TaNbO5 (tantalum niobium oxide) (C2), neutral vacant oxygen site (site 1 of 6), calculated in a cell of 28 atoms | N12-SX | calculated widest gap near the Fermi level: 3.196 eV | calculated gap between filled and empty levels: 1.124 eV